{"formula": "LiGe₂N₃", "sg": "Cmc2₁, No. 36", "xc": "r²SCAN", "volume [A^3/atom]": 11}
{"formula": "Sn₂NiLu", "sg": "Cmcm, No. 63", "case": "non-spin-polarized", "xc": "r²SCAN", "ρ [g/cm³]": 9.19, "energy of cohesion [eV atom⁻¹]": 4.27, "DOS at the Fermi level [per eV per atom]": 0.335}
{"formula": "SnAlCuSe₄", "sg": "I4̄, No. 82", "xc": "r²SCAN", "E_form [eV atom⁻¹]": -0.6}
{"formula": "6H-BaTcO3", "sg": "P63/mmc", "xc": "r²SCAN", "volume [A^3/atom]": 14}
{"formula": "NbGa₄O₈", "sg": "C2/m, No. 12", "xc": "r²SCAN", "maximum magnetic moment on an individual atom [μ_B]": 0.26, "magnetic polarization J [T]": 0.00, "E(lowest non-FM order) − E(FM) [meV per magnetic atom]": -22}
{"formula": "CdIn2GeN4", "sg": "I-42m", "xc": "HSE", "computed band gap E_g [eV]": 1.1}
{"formula": "HgBaS₂", "sg": "Pmc2₁, No. 26", "xc": "r²SCAN", "G [GPa]": 18, "Young's modulus [GPa]": 48}
{"formula": "Al₂Cu₂Te₃S", "sg": "C2, No. 5", "xc": "r²SCAN", "volume [A^3/atom]": 25}